{"formula": "cubic cobalt metal", "sg": "Fm3̄m", "case": "substitutional-interstitial Mn-C pair (Mn on the Co site), 108-site supercell, 3.96 Å apart, sharing 1 host neighbour, C beside 6 Co, antiparallel moments", "xc": "RPBE on rescaled r²SCAN geometries", "remark": "not checked against measurements", "pair binding energy (positive when binding is favorable) [eV]": -0.021}
{"formula": "cubic ruthenium monoaluminide", "sg": "Pm3̄m", "case": "substitutional-interstitial Cu-O pair (Cu on the Ru site), CsCl type structure, 108-site supercell, 4.71 Å apart, sharing no host neighbours, O beside 2 Al and 3 Ru", "xc": "r2SCAN meta-GGA", "remark": "not checked against measurements; the interaction reaches far, so further shells and periodic images may matter", "pair binding energy (positive when binding is favorable) [eV]": -0.077}